Computed values

Mg2Zn3SeS4 (I-4m2) by AMSET (r2SCAN's bands fitted to HSE06's, with spin-orbit coupling) -> fraction of hole scattering due to polar phonons in the pure crystal at 300 K 82 %